DFT results

With DFT (r2SCAN), we obtain for In<sub>3</sub>AsS<sub>3</sub> (R3m, rhombohedral) a volume of 27 Å³ per atom.
With DFT (r2SCAN), we obtain for K<sub>3</sub>BiAs<sub>6</sub>Se<sub>12</sub> (P-3, trigonal) a density of 4.33 g/cm³, an energy above competing phases of -16 meV/atom and a cohesive energy of 2.89 eV/atom.
Calculations on FeCo<sub>2</sub>Si<sub>2</sub> (Pmma, orthorhombic) with DFT (r2SCAN) (remark: the magnetic order is undecided) yield a largest atomic moment of 2.59 μB, a magnetisation of 0.00 T, a size of the spin polarisation at Fermi level of 0.00 % and a lead of parallel spins over the best other order of -2 meV per magnetic atom.
With DFT (r2SCAN), we obtain for a (011) slab of Ag<sub>3</sub>B<sub>5</sub>O<sub>9</sub> (P2<sub>1</sub>2<sub>1</sub>2<sub>1</sub>, orthorhombic) a surface energy of 0.7 J/m².
With r²SCAN+rVV10, we obtain for a (101) slab of Hf<sub>2</sub>Ge (I4/mcm, tetragonal) a work function of 3.6 eV.
With r²SCAN+rVV10, we obtain for La<sub>4</sub>Sb<sub>3</sub>O<sub>4</sub> (Amm2, orthorhombic) a magnetic moment of 0.0 μB per atom.
With the study of doping limits (r²SCAN+rVV10, against HSE06's band edges), we obtain for ordered MgTe<sub>0.8</sub>Se<sub>0.2</sub> (I-4, tetragonal) a p-type doping limit above the valence-band top of 0.39 eV, a n-type doping limit below the conduction-band bottom of -0.18 eV and a lower doping limit of -0.18 eV.
Calculations on ZrGeO<sub>4</sub> (I4<sub>1</sub>/a, tetragonal) with DFT (r2SCAN) yield a formation energy of -2.8 eV per atom.
Calculations on VSe<sub>5</sub> (Cmcm, orthorhombic) with r²SCAN+D4 yield a magnetic moment of 0.0 μB per atom.
With DFT (r2SCAN), we obtain for Sr<sub>2</sub>Au<sub>3</sub>In<sub>2</sub> (Cmcm, orthorhombic) a bulk modulus of 62 GPa.
With hybrid DFT (HSE06), we obtain for HoP<sub>5</sub> (P2<sub>1</sub>/m, monoclinic) (remark: 4f levels left out) a theoretical band gap of 0.7 eV.
Calculations on LaIr<sub>2</sub>Al<sub>9</sub> (I4<sub>1</sub>/amd, tetragonal) with DFT (r2SCAN) yield a volume of 17 Å³ per atom.
With DFT (r2SCAN), we obtain for a (210) slab of NbRhP (Pnma, orthorhombic) a work function of 4.5 eV.
Calculations on a (101) slab of PdSiS<sub>3</sub> (C2/m, monoclinic) with r²SCAN+rVV10 yield a surface energy of 0.2 J/m².
With DFT (r2SCAN), we obtain for the neutral point defect Vac<sub>In</sub> in CaPdIn<sub>5</sub> (P4/mmm, tetragonal) a change of the net moment by a vacancy of 0.00 μB.
With RPBE, we obtain for a (111) slab of Pd<sub>7</sub>In (Fm-3m, cubic) an adsorption energy of H by RPBE of -0.50 eV.
With DFT-PBEsol, we obtain for a (100) slab of HfNi<sub>4</sub>Pd (F-43m, cubic) (ISPIN = 1) a work function of 4.9 eV.
With r²SCAN+rVV10, we obtain for SnGe<sub>2</sub>As<sub>3</sub> (P-3m1, trigonal) a density of 6.57 g/cm³, an energy above competing phases of 130 meV/atom, a cohesive energy of 3.40 eV/atom and a states at Fermi level of 0.29 per eV per atom.
Calculations on Ta<sub>2</sub>ZnGa<sub>2</sub>Al<sub>3</sub> (P-4m2, tetragonal) with DFT (r2SCAN) yield a bulk modulus of 141 GPa.
Calculations on Lu<sub>7</sub>Ni<sub>2</sub>Te<sub>2</sub> (Imm2, orthorhombic) with DFT-PBEsol yield a magnetic moment of 0.0 μB per atom.
With DFT (r2SCAN), we obtain for tin dissolved at low concentration in Ta<sub>2</sub>GaN (P6<sub>3</sub>/mmc, hexagonal) a heat of solution of Sn of 1.17 eV, a heat of solution of Sn at saturation of 1.17 eV and a change of volume by one atom of Sn of 5.0 Å³.
With DFT (r2SCAN), we obtain for Ti<sub>4</sub>TaC<sub>4</sub> (I4/m, tetragonal) a surface energy of the lowest termination of the easiest face at the C-rich limit of 1.85 J/m² and a work function of the lowest termination of the easiest face at the C-rich limit of 3.89 eV.
With DFT (r2SCAN), we obtain for UCuSb<sub>2</sub> (P2<sub>1</sub>/m, monoclinic) a formation energy of -0.5 eV per atom.
With r²SCANh, we obtain for PrSc<sub>15</sub>In<sub>16</sub>O<sub>48</sub> (R3, rhombohedral) (remark: 4f levels left out) a theoretical band gap of 4.7 eV.